Simulation summary

At the HSE06 level, a Hf atom occupying a Zr lattice site next to a Nb atom occupying a Zr lattice site (HfZr–NbZr) in monoclinic zirconia (charge -1, spin 1, about C1 symmetry, nucleus: O with 2 Zr at 2.14 to 2.23 Å, 1 Hf at 2.19 Å and 1 Nb at 2.23 Å, 2.23 Å from the atom with the most spin) shows an isotropic hyperfine parameter a for ¹⁷O of 1.44 MHz, an anisotropic part b of the ¹⁷O hyperfine interaction (A∥ = a_iso + 2b) of -1.60 MHz, a nuclear quadrupole coupling constant of ¹⁷O of -0.85 MHz, an asymmetry parameter η of 0.48, an atomic spin population (Voronoi partitioning) of 0.060 electrons and a p-projected spin magnetization within the atom's PAW sphere of 0.010 electrons. According to r²SCAN on HSE06 geometries, a Zn atom occupying a La lattice site (ZnLa) in A-lanthanum oxide (charge 0, spin 1/2, about Cs symmetry, nucleus: O with 1 Zn at 2.01 Å and 3 La at 2.43 to 2.53 Å, 3.11 Å from the atom with the most spin, mean of 2 alike) (remark: a lower, rearranged state exists; in a test radical the isotropic part was over 25% off the all-electron value) has an isotropic hyperfine parameter a for ¹⁷O of -5.75 MHz and an anisotropic part b of the ¹⁷O hyperfine interaction (A∥ = a_iso + 2b) of -7.39 MHz. At the DD-PBE0 on HSE06 geometries level, a Si atom occupying an Al lattice site next to a H interstitial defect (Si_{Al}–Hᵢ) in theta-alumina (charge +1, spin 1/2, on the Al site with 4 O at a mean 1.77 Å, about C1 symmetry, nucleus: O with 1 Si at 1.66 Å and 2 Al at 1.81 to 1.91 Å, 2.47 Å from the atom with the most spin) (remark: this charge is never the stable one) shows an isotropic hyperfine parameter a for ¹⁷O of -40.7 MHz, an anisotropic part b of the ¹⁷O hyperfine interaction (A∥ = a_iso + 2b) of -8.53 MHz, a nuclear quadrupole coupling constant of ¹⁷O of 4.69 MHz and an atomic spin population (Voronoi partitioning) of 0.051 electrons. According to PBEsol on HSE06 geometries, a Cr atom occupying a Hf lattice site (CrHf) in ordered Hf₀.₅Zr₀.₅O₂ (space group Pc) (polar orthorhombic phase, Hf and Zr in alternate (001) planes, charge -1, spin 3/2, about C1 symmetry, nucleus: O with 1 Cr at 2.00 Å, 1 Hf at 2.03 Å and 1 Zr at 2.15 Å, 2.0 Å from the atom with the most spin) has an isotropic hyperfine parameter a for ¹⁷O of 2.51 MHz, an anisotropic part b of the ¹⁷O hyperfine interaction (A∥ = a_iso + 2b) of 1.54 MHz and an atomic spin population (Voronoi partitioning) of 0.019 electrons. At the HSE06 level, a C atom occupying a Si lattice site next to a Hf atom occupying a Si lattice site (CSi–HfSi) in low quartz (silica) (charge +1, spin 1/2, about C1 symmetry, nucleus: O with 1 C at 1.30 Å and 1 Si at 1.69 Å, 2.74 Å from the atom with the most spin) shows an isotropic hyperfine parameter a for ¹⁷O of -9.22 MHz, an anisotropic part b of the ¹⁷O hyperfine interaction (A∥ = a_iso + 2b) of -2.23 MHz, a nuclear quadrupole coupling constant of ¹⁷O of -8.93 MHz, an asymmetry parameter η of 0.83, an atomic spin population (Voronoi partitioning) of 0.012 electrons and a Ns↑ − Ns↓ in the atom's PAW sphere of 0.001 electrons. According to PBEsol on HSE06 geometries, a Sc atom occupying a Hf lattice site next to a H interstitial defect (Sc_{Hf}–Hᵢ) in monoclinic hafnium oxide (space group P2₁/c) (charge +1, spin 1/2, about C1 symmetry, nucleus: O with 2 Hf at 2.15 to 2.19 Å and 1 Sc at 2.27 Å, with the most spin) has an isotropic hyperfine parameter a for ¹⁷O of -19.2 MHz, an anisotropic part b of the ¹⁷O hyperfine interaction (A∥ = a_iso + 2b) of -71.2 MHz, a nuclear quadrupole coupling constant of ¹⁷O of -7.64 MHz and an atomic spin population (Voronoi partitioning) of 0.486 electrons. According to DD-PBE0 on HSE06 geometries, a Cd atom occupying a Ga lattice site (CdGa) in beta-gallium oxide (charge +1, spin 1, on the Ga site with 6 O at a mean 2.00 Å, about Cs symmetry, nucleus: O with 2 Ga at 1.83 Å and 1 Cd at 2.06 Å, 3.14 Å from the atom with the most spin) has an isotropic hyperfine parameter a for ¹⁷O of -23.0 MHz, an anisotropic part b of the ¹⁷O hyperfine interaction (A∥ = a_iso + 2b) of -13.0 MHz, a nuclear quadrupole coupling constant of ¹⁷O of 7.96 MHz and an atomic spin population (Voronoi partitioning) of 0.152 electrons. At the DD-PBE0 on HSE06 geometries level, Au on Sn's site in rutile SnO2 (space group P42/mnm) (charge 0, spin 1/2, about C2h symmetry, nucleus: O with 1 Au at 2.03 Å and 2 Sn at 2.07 to 2.10 Å, 2.03 Å from the atom with the most spin, mean of 2 alike) shows an isotropic hyperfine parameter a for ¹⁷O of -16.4 MHz, an anisotropic part b of the ¹⁷O hyperfine interaction (A∥ = a_iso + 2b) of -5.57 MHz, a nuclear quadrupole coupling constant of ¹⁷O of 9.29 MHz and an atomic spin population (Voronoi partitioning) of 0.030 electrons. According to DD-PBE0 on HSE06 geometries, a F atom occupying an O lattice site next to a N atom occupying an O lattice site (FO–NO) in argutite (germanium dioxide) (charge +1, spin 1/2, about C2v symmetry, nucleus: O with 3 Ge at 1.88 to 1.92 Å, 2.7 Å from the atom with the most spin, mean of 4 alike) has an isotropic hyperfine parameter a for ¹⁷O of -1.43 MHz, an anisotropic part b of the ¹⁷O hyperfine interaction (A∥ = a_iso + 2b) of -2.34 MHz, a nuclear quadrupole coupling constant of ¹⁷O of 7.69 MHz and an atomic spin population (Voronoi partitioning) of 0.010 electrons. According to DD-PBE0 on HSE06 geometries, a vacancy on the Y sublattice next to a H interstitial defect (V_{Y}–Hᵢ) in C-type yttrium oxide (charge -1, spin 1/2, on the Y site with 6 O at a mean 2.28 Å, about C1 symmetry, nucleus: O with 3 Y at 2.15 to 2.19 Å, 3.25 Å from the atom with the most spin, mean of 2 alike) (remark: this charge is never the stable one) has an isotropic hyperfine parameter a for ¹⁷O of -2.71 MHz, an anisotropic part b of the ¹⁷O hyperfine interaction (A∥ = a_iso + 2b) of -3.12 MHz, a nuclear quadrupole coupling constant of ¹⁷O of -1.44 MHz and an atomic spin population (Voronoi partitioning) of 0.017 electrons. According to HSE06, Na on Zn's site next to a vacancy of O in wurtzite ZnO (space group P63mc) (charge 0, spin 1/2, about Cs symmetry, nucleus: O with 4 Zn at 1.93 to 2.01 Å, 3.24 Å from the atom with the most spin, mean of 2 alike) (remark: this charge is never the stable one) has an isotropic hyperfine parameter a for ¹⁷O of -23.1 MHz, an anisotropic part b of the ¹⁷O hyperfine interaction (A∥ = a_iso + 2b) of -4.60 MHz, a nuclear quadrupole coupling constant of ¹⁷O of -0.73 MHz, an asymmetry parameter η of 0.12, an atomic spin population (Voronoi partitioning) of 0.030 electrons and a Ns↑ − Ns↓ in the atom's PAW sphere of 0.003 electrons. According to r²SCAN on HSE06 geometries, Hg on Ti's site in tetragonal SrTiO3 (space group I4/mcm) (charge -1, spin 1/2, about C1 symmetry, nucleus: O with 1 Ti at 1.91 Å, 1 Hg at 2.09 Å and 4 Sr at 2.56 to 3.04 Å, 2.09 Å from the atom with the most spin, mean of 2 alike) (remark: this charge is never the stable one; some of the distortion may be the host's own; in a test radical the isotropic part was over 25% off the all-electron value) has an isotropic hyperfine parameter a for ¹⁷O of -56.8 MHz and an anisotropic part b of the ¹⁷O hyperfine interaction (A∥ = a_iso + 2b) of -26.9 MHz.